Computed values

r2SCAN+rVV10 run on SrGa2H2 in P-3m1 finished: ΔEf = -0.53 eV atom⁻¹
r2SCAN run on HgZn4Cl6 in P-4m2 finished: magnetization M = 0.00 μB/atom